DFT results

| formula | symmetry | system | theory | remark | result |
|---|---|---|---|---|---|
| 4H-SiC | P63mc | H on C's site, 4H polytype, quasi-cubic (k) C site, charge +1, H relaxed off the site, no free-carrier scattering, averaged over directions | r2SCAN + T-matrix and Boltzmann transport | this method missed its lab check on dopants that give free carriers; the defect's scattering is probably a little low | number density of defects degrading the 300 K lattice thermal conductivity by 10% 1.4e+18 cm^-3; number density of defects degrading the 300 K lattice thermal conductivity by 50% 2.7e+19 cm^-3 |
| diamond (carbon) | - | point defect Ag_C, neutral, 3 unpaired electrons | PBEsol (partly with r2SCAN force constants) + T-matrix and Boltzmann transport | the same calculation in r2SCAN missed its lab check; leaves out scattering by the defect's spin or reorientation; from a small supercell, whose images affect the defect strongly | number density of defects degrading the 300 K lattice thermal conductivity by 10% 1.5e+18 cm^-3; number density of defects degrading the 300 K lattice thermal conductivity by 50% 2.1e+19 cm^-3 |
| indium gallium zinc oxide (ZnInGaO4) | No. 160 | point defect Co_In, ordered model, neutral, averaged over directions | r2SCAN + T-matrix and Boltzmann transport | this method missed its lab check; the real, disordered material conducts heat much less well | number density of defects degrading the 300 K lattice thermal conductivity by 10% 1.6e+20 cm^-3 |
| alpha-alumina | - | point defect Cl_O, charge +1, no free-carrier scattering, averaged over directions | HSE06 (partly with r2SCAN force constants) + T-matrix and Boltzmann transport | the same calculation in r2SCAN missed its lab check on dopants that give free carriers; the defect's scattering is probably a little low | number density of defects degrading the 300 K lattice thermal conductivity by 10% 6.7e+19 cm^-3 |